First-principles data

single Rh adatom at a B-type step on Rh(111) with 50% Ge in the edge row, at every other site / RPBE (remark: the same calculation in r2SCAN+rVV10 missed its lab check on metal adatoms; the adatom is metastable, as it's lower once it enters or rearranges the surface; the added element's arrangement is assumed) / adsorption energy of the adatom attached to the step from the lower terrace, free-atom reference (negative = bound): -4.386 eV